{"compound": "Cu2Te3", "space_group": "C2/m", "method": "r²SCAN, with a core hole", "mean Te 3d5/2 binding energy with a core hole [eV]": 572.57, "range of the Te 3d5/2 binding energies over the sites [eV]": 0.45}